Calculated properties

Ca2Li2STeF2 (P4mm) / r²SCAN+rVV10 / strong-absorption onset (α = 10 μm⁻¹): 4.071 eV / reflectance R at λ = 589 nm: 14.60 % / RI at 589 nm: 2.236 / k (589 nm): 0.000 / RI at 193 nm: 2.123 / k (193 nm): 1.447
CdHg<sub>2</sub>Zn<sub>2</sub>S<sub>5</sub> (R3m, rhombohedral) / Stillinger-Weber (force field) / lowest optical phonon frequency at Γ (imaginary shown as negative): 20.43 1/cm
MoPt<sub>3</sub> (R-3m, rhombohedral) / r²SCAN / θ<sub>D</sub>^el: 286.0 K
BaYSe<sub>2</sub>Cl (P4/mmm, tetragonal) / r²SCAN / bulk modulus B: 49 GPa